Calculated properties

Compound; Case; Theory; Remark; Result
bare (111)-oriented copper surface; "Ge atom (in Ge2H5; bonded to 2 H and Ge, and to 3 Cu of the surface) of reacted Ge2H6 (split into Ge2H5 (on Cu) and H (on Cu)), θ = 1.14 nm⁻²"; r2SCAN+rVV10; other products may be lower; "length of the shortest germanium–hydrogen bond 1.53 Å; largest bond length d(Ge–H) 1.68 Å; bond length d(Ge-Ge) 2.44 Å; minimum Ge–Cu bond distance to the substrate 2.45 Å; longest adsorbate–surface Ge–Cu bond 2.56 Å; height z (z = 0 at the top heavy atom of the adsorbate-free surface) 2.0 Å"
H:Si0.5Ge0.5(100)-(2×1) with both atoms of every dimer singly H-terminated; "surface Ge atom (bonded to 2 H and 2 Ge; 0.1 Å above the adsorbate-free surface's top heavy atom) beside reacted SF6 (split into F4S (with no bond to the surface) and 2 × F (on Si)), θ = 0.82 nm⁻²"; r2SCAN+rVV10; "one random arrangement of the alloy; other products may be lower"; "length of the shortest germanium–hydrogen bond 1.53 Å; largest bond length d(Ge–H) 1.54 Å; bond length d(Ge-Ge) 2.43 Å"